First-principles data

| formula | case | theory | defect formation energy [eV] |
|---|---|---|---|
| alpha-BiFeO3 | neutral Bi monovacancy (V_Bi), 40-atom cell, from the pure elements | DFT-PBEsol | 2.6 |